DFT (r2SCAN) gives TaAl3 (space group Pm-3m) (remark: without LO-TO splitting) a highest zone-center phonon frequency of 346 cm⁻¹. DFT (r2SCAN) gives InAl2N3 (space group I-4m2) (remark: without LO-TO splitting) a highest zone-center phonon frequency of 739 cm⁻¹. DFT (r2SCAN) predicts that HgAl2 (space group Fm-3m) (on the lattice of AuAl2) (remark: without LO-TO splitting) has a highest zone-center phonon frequency of 286 cm⁻¹. hybrid DFT (HSE06) predicts that rock salt zirconium mononitride (biaxially strained by -1.6% in the (111) plane) has a lowest optical phonon at the zone centre (negative if imaginary) of 520.4 cm⁻¹. DFT (PBEsol) gives Mg2HgZn2Se5 (space group I-4m2) a lowest optical phonon at the zone centre (negative if imaginary) of 28.02 cm⁻¹. MACE-MPA-0 (machine-learned potential) predicts that Ga2PAs (space group #26) has a volume of 22.3 Å³ per atom. DFT (PBEsol) gives titanium copper gallium nitride (Ti4CuGaN2) (space group #187) a formation energy of -1.17 eV per atom. DFT (r2SCAN) predicts that strontium lead sulfide (Sr4PbS5) (space group #87) has a lattice constant a of 9.542 Å, a lattice constant c of 6.024 Å, a density of 4.347 g/cm³ and a mean distance to the nearest neighbour of 3.005 Å. DFT (PBEsol) predicts that Au3N (gold(I) nitride) (space group #221) (remark: without LO-TO splitting) has a highest zone-center phonon frequency of 455 cm⁻¹. r2SCAN+D3(BJ)-ATM predicts that Cd2BeZnS2Se2 (space group #6) (remark: doubtful: it includes the strain energy of another functional's geometry) has an energy of mixing from CdZnSSe and CdBeSSe in the Pmn21 structure of 6.037 meV/atom. DFT (PBEsol) gives CaPtAs2O8 (space group #12) a shear modulus (Hill average) of 37.37 GPa, a Young's modulus (Hill average) of 94.09 GPa, a Poisson's ratio (Hill average) of 0.259, a longitudinal speed of sound in a polycrystal of 4.579 km/s and a transverse speed of sound in a polycrystal of 2.613 km/s. r2SCAN+rVV10 gives InGa4P2As3 (space group R3m) (at 4 GPa) a calculated smallest direct gap of 1.243 eV. DFT (r2SCAN) predicts that Ta2W2MoN5 (space group P3m1) (+0.8% uniaxial strain along [0001]) has a density of states within about 0.2 eV of the Fermi level of 0.422 states/eV per atom, an energy relative to the unstrained cell of 1.187 meV/atom and a uniaxial stress, positive in tension of 4.402 GPa. TPSS gives the Nb-Mo compound NbMo2 (space group #63) (at p = 4 GPa) a calculated band gap of 0.00 eV. DFT (r2SCAN) predicts that monteponite (cadmium(II) oxide) (uniaxial strain ∥ [001]: -0.8%) has a density of 8.204 g/cm³, a mean distance to the nearest neighbour of 2.334 Å, a shortest distance from Cd to its first shell of neighbours of 2.334 Å, a longest distance from Cd to its first shell of neighbours of 2.360 Å and a mean transverse strain of 0.278 %. Experiment gives unstrained CdO (rock-salt, Fm-3m) a density of 8.15 g/cm³. HSEsol predicts that Ir2Si3 (space group P-3m1) has a lowest optical phonon at the zone centre (negative if imaginary) of 93.12 cm⁻¹. SCAN+rVV10 predicts that MoNi2Al (space group P4/mmm) (+4.5% shear strain between [110] and [001]) has a density of states within about 0.2 eV of the Fermi level of 0.760 states/eV per atom, a mean Fermi velocity of 3.796 10⁵ m/s, an energy relative to the unstrained cell of 12.09 meV/atom and a shear stress of 7.006 GPa. SevenNet-l3i5 (machine-learned potential) gives the Zr-Co-Pd compound Zr4CoPd (space group #123) (remark: without LO-TO splitting) a highest zone-center phonon frequency of 222 cm⁻¹. DFT (r2SCAN) gives CdTiTeO6 (space group #149) (remark: doubtful) a hole mass (harmonic mean over directions) of 1.801 m_e. DFT (PBEsol) predicts that WSe2 (space group P42/mnm) has a density of states within about 0.4 eV of the Fermi level of 0.585 states/eV per atom and a highest zone-centre vibration of the computed cell of 295.2 cm⁻¹. hybrid DFT (HSE06) gives Pb2GeSn (space group #156) (biaxially strained by -1.6% in the (0001) plane) a volume of 34.2 Å³ per atom. r2SCAN+SOC predicts that Pd3Sn4 (space group C2/m) has a density of states within about 0.4 eV of the Fermi level of 0.356 states/eV per atom. DFT (PBEsol) gives Al3GaN2As2 (space group #38) a volume of 15.8 Å³ per atom. r2SCAN50 predicts that Zn5STe4 (space group #119) has a calculated smallest direct gap of 4.479 eV. LAK gives ZrTe (space group P-6m2) (+1.5% uniaxial strain along [11-20], other dimensions held) a density of states within about 0.2 eV of the Fermi level of 0.148 states/eV per atom, an energy relative to the unstrained cell of 2.020 meV/atom and a uniaxial stress, positive in tension of 1.783 GPa. r2SCAN+D3(BJ) gives Sn3Se4Te2 (space group #156) (at p = 2 GPa) a change in volume of -5.894 %. SOGGA predicts that the Ag-Pt-Au compound Ag10PtAu (space group #69) (biaxially strained by -1.5% in the (100) plane) has a density of states within about 0.4 eV of the Fermi level of 0.270 states/eV per atom, an energy relative to the unstrained cell of 4.805 meV/atom and a mean in-plane stress, positive in tension of -3.173 GPa. DFT (r2SCAN) predicts that Ti6HfNb2In3 (space group Cmmm) (+1.2% biaxial strain in the (001) plane) has a longest distance from Ti to its first shell of neighbours of 3.481 Å and a strain normal to the (001) plane of -1.406 %. DFT (r2SCAN) gives LaThSe4Cl4 (space group #5) a density of states within about 0.4 eV of the Fermi level of 0.128 states/eV per atom. GFN1-xTB (tight binding) predicts that In4AsP3 (space group Pm-3m) (+2% uniaxial strain along [110], other dimensions held) (remark: without LO-TO splitting) has a highest zone-center phonon frequency of 277 cm⁻¹. MACE-MPA-0 (machine-learned potential) predicts that the Rh-Co compound Rh7Co (space group #225) (remark: not the ground state; without LO-TO splitting) has a highest zone-center phonon frequency of 235 cm⁻¹. DFT (PBEsol) predicts that barium scandium zirconium sulfide (Ba3Sc2ZrS9) (space group #164) has a density of states within about 0.4 eV of the Fermi level of 0.543 states/eV per atom, a shear modulus (Hill average) of 28.87 GPa, a Young's modulus (Hill average) of 75.88 GPa, an elastic constant C11 of 104.4 GPa, an elastic constant C12 of 43.56 GPa and an elastic constant C13 of 56.12 GPa.